Simulation summary

Compound	Symmetry	Case	Functional	Remark	Result
Ba2Al3GaSe8	Pm, No. 6	-	DFT (r2SCAN)	-	mean electron mass 0.55 m_e
He	Fm-3m	at 4.5 GPa	TM	-	mean electron mass 0.83 m_e
C5H4O3	P2_1/c, No. 14	pressure: 6 GPa	HSE06+D3	-	theoretical smallest direct gap 4.341 eV; hole mass (harmonic mean over directions) 3.194 m_e
TlSnSbBr6	P312, No. 149	-	PET-OMAD-S (machine-learned potential)	-	volume 36.7 Å³/atom
C10Br8N2	P2_1/c, No. 14	-	GW (G0W0 from r²SCAN)	-	theoretical smallest direct gap 4.654 eV
Co5Ni4	I4/mmm, No. 139	applied [001]–[110] shear of +0.75%	BEEF-vdW	-	density of states within about 0.2 eV of the Fermi level 1.003 states/eV per atom; spin polarisation near the Fermi level -71.34 %; largest spin moment on one atom 1.660 μB
Hf5NbCo4	P4/mmm, No. 123	-	PET-OMat-S (machine-learned potential)	-	shear modulus (Hill average) 49.39 GPa; Young's modulus (Hill average) 133.1 GPa; elastic constant C11 213.5 GPa; elastic constant C12 122.3 GPa; elastic constant C13 115.7 GPa; elastic constant C33 180.9 GPa
AlPSiS	P3m1, No. 156	-	rev-vdW-DF2	-	energy of formation -0.58 eV/atom
CaZn5As4	P-3m1, No. 164	-	BLYP	-	energy of formation -0.41 eV/atom
RhCu2Al4	Cmmm, No. 65	-	HSEsol	-	volume 14.1 Å³/atom
SrSnSe2	P4/mmm, No. 123	-	MACE-MPA-0 (machine-learned potential)	-	lowest optical phonon at the zone centre (negative if imaginary) -76.00 cm⁻¹
Cs3PbSb3	Cm, No. 8	-	DFT (LDA)	doubtful: it includes the strain energy of another functional's geometry	energy of formation -0.39 eV/atom
In2Ga2AsSb3	R-3m	-	SevenNet-0 (machine-learned potential)	-	lowest optical phonon at the zone centre (negative if imaginary) 30.12 cm⁻¹
titanium tritelluride	P4/mmm, No. 123	biaxial ε_∥ = -1%, (110) plane	DFT (PBEsol)	-	strain normal to the (110) plane 0.394 %
Pt2Al	Pmma	-1% biaxial strain in the (100) plane	rMS-RPBEl	-	density of states within about 0.4 eV of the Fermi level 0.238 states/eV per atom
RbKAgP	P21/m	-	LAK	doubtful: it includes the strain energy of another functional's geometry	energy of formation -0.43 eV/atom
TaIr7	Fm-3m, No. 225	-	MS2	doubtful: it includes the strain energy of another functional's geometry	energy of formation -0.29 eV/atom
rock salt indium nitride	-	-	PET-OMAD-S (machine-learned potential)	-	shear modulus (Hill average) 99.70 GPa; Young's modulus (Hill average) 250.7 GPa; elastic constant C11 270.6 GPa; elastic constant C12 122.7 GPa; elastic constant C44 121.8 GPa; Poisson's ratio (Hill average) 0.257
Rh5Ni	P4/mmm, No. 123	-	r²SCAN-L	-	density of states within about 0.2 eV of the Fermi level 1.449 states/eV per atom
CoPt4	I4/mmm, No. 139	ferromagnetically ordered	r²SCAN-L	-	density of states within about 0.4 eV of the Fermi level 1.244 states/eV per atom; spin polarisation near the Fermi level -17.19 %; largest spin moment on one atom 2.004 μB
Hf5Te4	I4/m, No. 87	biaxial ε_∥ = -0.5%, (001) plane	MS0	-	density of states within about 0.2 eV of the Fermi level 0.529 states/eV per atom
BaCaAg2As2	P-3m1, No. 164	[11-20] axis strained uniaxially by +0.75%	PET-OMat-S (machine-learned potential)	-	energy relative to the unstrained cell 0.377 meV/atom; uniaxial stress, positive in tension 0.634 GPa
ErNiO2	R-3m, No. 166	-	DFT (PBEsol)	not the ground state	net moment 0.50 μB/atom
Ba2ZnO3	Immm, No. 71	-	GLLB-SC	doubtful	hole mass (harmonic mean over directions) 1.728 m_e